Simulation summary

| Formula | Space group | Theory | Remark | Energy of mixing from Ca3SiO and Ca3SnO in the Pnma structure [meV/atom] |
|---|---|---|---|---|
| Ca₆SnSiO₂ | I4/mmm | PBE0 | doubtful: it includes the strain energy of another functional's geometry | 11.53 |
| Ca₁₂SnSi₃O₄ | Pm | MACE-MPA-0 (machine-learned potential) | doubtful: the cell and its end members may not have kept one structure | 2.070 |